We ran r2SCAN with half a core hole on an O atom (neighbours Ga at 1.84 Å (which has 4 O), Zn at 1.94 Å (4 O), Zn at 1.97 Å (4 O), In at 2.52 Å (6 O)) in amorphous InGaZnO$_4$ generated with a cooling rate of 270 K/ps (quenched structure 5, no defects, broadening of 1 eV, energy axis shifted so the ZnO peak matches experiment) (remark: such values missed their lab check; a learned potential made the glass) and found that its onset of the O K-edge absorption (where the cross-section reaches 0.25 Mb) is 532.67 eV, its centroid of the O K-edge absorption (over 528 to 548 eV) is 538.68 eV, its peak energy of the O K-edge absorption (1st of 3 peaks) is 535.3 eV, its peak energy of the O K-edge absorption (2nd of 3 peaks) is 538.2 eV and its peak energy of the O K-edge absorption (3rd of 3 peaks) is 544.8 eV.
When a Zr substitutional on Sc in C-type scandium oxide (Sc site with 6 O ligands, mean bond length 2.12 Å, net spin moment 0 μB when the charge is +1 and 1 μB when it is 0) is calculated with DD-r2SCAN (remark: one charge is never the lowest (negative U); such values missed their lab check), the vertical photoionization energy (electron release from charge 0) is 2.34 eV and the vertical emission energy if radiative (hole capture at charge 0) is 4.37 eV.
We ran rev-vdW-DF2 on AlH3(N(CH3)3) adsorbed on Al-terminated RuAl(100) precovered with 3.1 (Cp) per nm² (1.61 nm² cell) (remark: this method missed its lab check on clean surfaces; the clean surface's cell may differ in width) and found that its change in adsorption energy from the clean surface (positive if weaker) is 0.90 eV.
We ran HSE06 on V_O near the GeO$_2$/Ge(111) interface (d = 2.3 Å from interface 1 into a-GeO$_2$, local coordination 2 × Ge) (remark: one site in one model) and found that its net spin moment (charge state +2) is 0.00 μB and its shortest distance across the vacancy, Ge-Ge (charge state +2) is 3.34 Å.
We ran HISS on a Ru substitutional on Ga in CuAu-type GaInAs$_2$ (μ$_{tot}$(q = +1) = 0 μB, μ$_{tot}$(q = 0) = 1 μB) and found that its mass-weighted displacement ΔQ between the charge states (+1/0) is 3.36 amu^½ Å and its largest displacement of an atom between the charge states (+1/0) is 0.15 Å.
We ran r2SCAN on an O atom (neighbours Ga at 1.81 Å (which has 4 O), Zn at 1.93 Å (4 O), Ga at 1.93 Å (5 O); 3.43 Å from the defect) at an O vacancy (charge +2; the missing O was bonded to 2 Ga and 1 Zn; nearest metals Ga at 1.9 Å, Ga at 2.0 Å, Zn at 2.0 Å, Zn at 3.2 Å and Ga at 3.3 Å) in amorphous Ga-Zn-O with Ga:Zn = 2:1 (remark: not checked against measurements; a learned potential made the glass; includes a lasting rearrangement of the glass; without the cell's charged background, about 0.2 eV higher per unit of positive charge; with the core hole its sign may differ) and found that its initial-state O 1s binding-energy shift (relative to its element's mean in the defect-free film) is -0.47 eV and its initial-state O 1s binding-energy shift (relative to the same atom without the defect) is -0.59 eV.
We ran PBEsol ΔSCF on r2SCAN+rVV10 geometries on a C atom (bonded to 3 H and N; C-N 1.43 Å) of intact adsorbed Ta(NMe2)5 on bare ($\bar{1}$11) surface of monoclinic ZrO$_2$ (surface coverage 0.75 nm⁻²) (remark: not checked against measurements; partly dissociated, with a bond stretched by over 18%) and found that its core-level C 1s binding-energy shift (relative to C bonded to 3 H and N in gaseous Ta(NMe2)5) is 0.02 eV.
When the reaction Ga* + 3 F* + 3 Hacnac(g) → Ga vacancy + Ga(acnac)3(g) + 3 HF(g) (acnac = 4-iminopent-2-en-2-olate) at a top Ga atom (originally bonded to 3 F and 2 O) on fluorinated β-Ga$_2$O$_3$(010) with 11.6 F/nm² (1.37 nm^2 surface supercell) is calculated with RPBE//r2SCAN+rVV10 (remark: r2SCAN+rVV10 missed its lab check on which materials etch; the surface is metastable, as it has a lower form), the overall reaction energy per atom removed is 2.54 eV.